{"compound": "gas-phase reaction In(tBu)Cl2 → InCl2 + tBu", "method": "PBE0-D3(BJ)", "In-C distance to the leaving ligand in the reactant [Å]": 2.181, "total Wiberg-Mayer bond order to the leaving ligand": 0.78, "relaxed force constant of the bond that breaks [N/m]": 161, "Bader charge on the leaving ligand in the reactant [e]": -0.19, "electronic dissociation energy to unrelaxed fragments [kJ/mol]": 242}
{"compound": "gas-phase reaction InEt2 → InEt + Et", "method": "PBE0-D3(BJ)", "In-C distance to the leaving ligand in the reactant [Å]": 2.220, "total Wiberg-Mayer bond order to the leaving ligand": 0.84, "relaxed force constant of the bond that breaks [N/m]": 139, "Bader charge on the leaving ligand in the reactant [e]": -0.36, "electronic dissociation energy to unrelaxed fragments [kJ/mol]": 136}
{"compound": "gas-phase reaction In(CH2SiMe3)Cl2 → InCl2 + CH2SiMe3", "method": "PBE0-D3(BJ)", "In-C distance to the leaving ligand in the reactant [Å]": 2.124, "total Wiberg-Mayer bond order to the leaving ligand": 0.87, "relaxed force constant of the bond that breaks [N/m]": 200, "Bader charge on the leaving ligand in the reactant [e]": -0.25, "electronic dissociation energy to unrelaxed fragments [kJ/mol]": 302}
{"compound": "gas-phase reaction InMeF2 → InF2 + Me", "method": "PBE0-D3(BJ)", "In-C distance to the leaving ligand in the reactant [Å]": 2.118, "total Wiberg-Mayer bond order to the leaving ligand": 0.91, "relaxed force constant of the bond that breaks [N/m]": 208, "Bader charge on the leaving ligand in the reactant [e]": -0.24, "electronic dissociation energy to unrelaxed fragments [kJ/mol]": 302}